First-principles data

1. PuS(011̄2) surface (space group R3̄m), PuS-terminated, with PuS beneath: r2SCAN γ_surf 0.81 J/m²
2. AlVO4 (space group P-1), (001) surface, ending in 3 O over Al, from the bulk band edges: r2SCAN ionization potential 8.09 eV
3. ordered TiGe₀.₂₅Si₀.₇₅(100) surface (space group P2₁/m), Ti₂Si₂-terminated, with GeSi beneath: r2SCAN outward relaxation of surface Si atoms relative to the slab center 0.00 Å, outward relaxation of surface Ti atoms relative to the slab center -0.17 Å
4. Li2Mg2P3O9N (space group P213), N vacancy, in equilibrium with the phases into which the crystal would decompose: r2SCAN with HSE06 band edges defect formation energy ΔHD,q (q = +3, EF = EV) -5.18 eV, defect formation energy ΔHD,q (q = +1, EF = EV) -0.39 eV, defect formation energy ΔHD,q (q = 0, EF = EV) 4.17 eV, defect formation energy ΔHD,q (q = -1, EF = EV) 8.96 eV, defect formation energy ΔHD,q (q = -2, EF = EV) 14.91 eV, defect formation energy ΔHD,q (q = -3, EF = EV) 20.96 eV
5. FeCe₂BaS₅(101) surface (space group I4/mcm), terminated by half a plane of S, with S, Ce and S beneath, from the bulk band edges: r2SCAN E_vac − E_CBM 4.33 eV
6. Pu2C3-type Y₂C₃(100) surface, terminated by half a plane of C, with Y₂C beneath: r2SCAN WF 2.86 eV
7. Al₂MgO₄(100) surface (space group Cmcm), Al2MgO4-terminated, with Al2MgO4 beneath: r2SCAN outward relaxation of surface Mg atoms relative to the slab center -0.10 Å, outward relaxation of surface Al atoms relative to the slab center -0.20 Å
8. IrSbTe (space group P2₁3), Br_Te, at the allowed chemical potentials that minimize its formation energy: r2SCAN with HSE06 band edges (remark: further charges may be stable) defect formation energy ΔHD,q (q = +1, EF = EV) 0.61 eV, defect formation energy ΔHD,q (q = 0, EF = EV) 1.84 eV
9. sanmartinite (WZnO₄), (110) facet, O-terminated, with O beneath, from the bulk band edges: r2SCAN E_vac − E_CBM 5.46 eV
10. B₂AsP (space group P4̄m2), C_P: r2SCAN with HSE06 band edges (1−/0) thermodynamic transition level above the valence band edge 0.06 eV, (1−/0) thermodynamic transition level below the conduction band edge 1.75 eV
11. RhGeTe (space group Pbca), V_Te: r2SCAN with HSE06 band edges (remark: further charges may be stable) zero-phonon line for hole capture in charge state +1 0.34 eV, reorganization energy for hole capture by the q = +1 defect 0.06 eV, vertical emission energy for radiative hole capture by the +1 state 0.28 eV, emission FWHM at room temperature for hole capture in charge state +1 0.13 eV
12. MnBaPF(102) surface (space group P4/nmm), MnF-terminated, with Ba beneath, from the bulk band edges: r2SCAN ionization potential 3.20 eV
13. bismuthinite (Bi₂S₃), Zr_Bi, Wyckoff 4c, x = 0.01, y = 0.25, z = 0.17, in the chemical potential limit that most favors the defect: r2SCAN+rVV10 with HSE06 band edges (remark: further charges may be stable) defect formation energy ΔHD,q (q = +2, EF = EV) -1.25 eV, defect formation energy ΔHD,q (q = +1, EF = EV) -0.93 eV, defect formation energy ΔHD,q (q = -1, EF = EV) 2.91 eV
14. BiMgSr₂Sb (space group Cmc2₁), V_Sb, at the allowed chemical potentials that minimize its formation energy: r2SCAN+rVV10 with HSE06 band edges defect formation energy at mid-gap 1.45 eV
15. PdN₂O₆ (space group P2₁/c), palladium vacancy hopping, ion charge: 2, path: the easiest: r2SCAN+rVV10 on a learned potential's paths migration energy barrier 1.57 eV
16. NiYSb (space group F4̄3m), C_Sb, at the allowed chemical potentials that minimize its formation energy: r2SCAN with HSE06 band edges defect formation energy ΔHD,q (q = +2, EF = EV) 3.72 eV, defect formation energy ΔHD,q (q = -1, EF = EV) 4.20 eV
17. Cu₄NiY(0001) surface (space group P6̄m2), YNiCu-terminated, with 3 Cu beneath: r2SCAN WF 4.05 eV
18. CrFeSr₂AsO₃ (space group P4/nmm), neutral V_As, As-rich: r2SCAN ΔEf without atomic relaxation 3.88 eV, change in total magnetic moment 1 Bohr magnetons
19. 2H-MoS₂ (space group P6₃/mmc), Bi_S, at the allowed chemical potentials that minimize its formation energy: r2SCAN+rVV10 with HSE06 band edges defect formation energy at mid-gap 0.85 eV
20. cinnabar-type HgSe, Br_Se: r2SCAN+rVV10 with HSE06 band edges (remark: further charges may be stable) (0/1+) thermodynamic transition level above the valence band edge 1.41 eV, (0/1+) thermodynamic transition level below the conduction band edge 0.02 eV
21. ordered Cd₀.₅Zn₀.₅Se(001) surface (space group Pnma), Se-terminated, with Cd beneath: r2SCAN+rVV10 outward relaxation of surface Se atoms relative to the slab center 0.09 Å
22. PX-phase TiPbO₃(110) surface, Pb-terminated, with O beneath, from the bulk band edges: r2SCAN E_vac − E_CBM 2.55 eV
23. vacancy-ordered double perovskite TiRb₂Br₆(331) surface, terminated by 2 Br (out of RbBr₃), with RbBr (out of RbBr₃) and Ti beneath, from the bulk band edges: HSE06 E_vac − E_CBM 4.48 eV
24. ordered Mg₀.₂₅Cd₀.₇₅S (space group P4̄3m), V_Cd: r2SCAN+rVV10 with HSE06 band edges (remark: further charges may be stable) PL FWHM (300 K, electron capture, initial charge -1) 0.42 eV